Calculated properties

Compound & Space group & Case & Method & Theoretical band gap [eV] & experiment \\
\hline
rhombohedral Mg2SnSiO6 & R3 & at the lattice parameters of Mg2SnGeO6 & DFT (PBEsol) & 3.26 & - \\
Ni6BSi2 & P-62m & +1% biaxial strain in the (0001) plane, other dimensions held & DFT (PBEsol) & 0.00 & - \\
monoclinic Ge2Si & C2/m & ε_biax = -0.5% in the (010) plane & HSE06@PBE & 0.86 & - \\
tetragonal GeSiO4 & I-4 & uniaxial [001] strain of +2%, laterally clamped & vdW-DF-cx & 4.76 & - \\
Cd2STe & P-4m2 & - & GW (G0W0@LDA) & 1.16 & - \\
cubic CsRb3Au4 & Im-3m & - & DFT (PBE) & 0.25 & - \\
Ge2SiN4 & Pm & +3.6% shear strain between [001] and [010] & AM05 & 2.94 & - \\
Ba3HfZr2O9 & Cmmm & on the lattice of Pb3HfZr2O9 & DFT (PBEsol) & 3.27 & - \\
rhombohedral Li2TaNbSe6 & R3 & - & HSE06@PBE & 1.15 & - \\
orthorhombic AlB3N4 & Imm2 & - & HSE03 & 3.55 & - \\
monoclinic AuGa2AlP4 & Pm & - & DFT (PBE) & 0.00 & - \\
InSe & - & isolated sheet & HSE06@PBE & 2.41 & - \\
CuAu-ordered InGaP2 & P-4m2 & - & DFT (r2SCAN) & 1.36 & In0.5Ga0.5P (alloy): band gap 1.99 eV (13 K, direct) \\
monoclinic ScAl3N4 & Cm & - & DFT (r2SCAN) & 4.04 & - \\
tetragonal NbNi9Al2 & P4/mmm & +1.5% [100] uniaxial strain & WC & 0.00 & - \\
tetragonal CdPbO2 & P4mm & - & DFT (LDA) & 1.34 & - \\
TiNi3GeSi3 & Pm & +1.5% biaxial strain in the (001) plane & DFT (PBE) & 0.00 & - \\
cristobalite-type BAsO4 & I-4 & - & HSE03 & 6.16 & - \\
Bi2S3 & - & sheet & GLLB-SC & 2.23 & - \\
InBSbAs & R3m & - & DFT (PBEsol) & 0.00 & - \\
hexagonal Au2PdSn & P-6m2 & - & DFT (PBE) & 0.00 & - \\
Ta4WN5 & P-6m2 & - & rev-vdW-DF2 & 0.00 & - \\
orthorhombic Ge2N2O & Cmc21 & at the lattice parameters of Ti2N2O & PBE0 & 3.41 & - \\
Na4MgTe2Cl2 & I4/mmm & -1.5% uniaxial strain along [110] & DFT (LDA) & 0.47 & - \\